Computed values

With LDA, we obtain for Fe3GaSi2 (P6/mmm, #191) (remark: doubtful: it includes the strain energy of another functional's geometry) a ΔEf of -0.40 eV per atom.
Calculations on Ga4AlBAs4Sb2 (Cm, #8) with SevenNet-0+D3(BJ) (machine-learned potential) yield a ΔEf of -0.14 eV per atom.
With PBEsol, we obtain for cubic Ca2Sn (Fm-3m) a ΔEf of -0.65 eV per atom.
Calculations on ScZr2Al3 (Imma, #74) with r2SCAN yield a ΔEf of -0.48 eV per atom.
Calculations on Ba3SrSe3Te (Pmmm) with r2SCAN yield a ΔEf of -2.28 eV per atom.
With MS-PBEl, we obtain for RbSr2BiO5 (Immm, #71) (remark: doubtful: it includes the strain energy of another functional's geometry) a ΔEf of -1.85 eV per atom.
Calculations on ordered KI0.25Cl0.75 (Pm-3m, #221) with r2SCAN yield a ΔEf of -2.09 eV per atom.
With PBEsol, we obtain for LaInO3 (Imma, #74) a ΔEf of -2.57 eV per atom.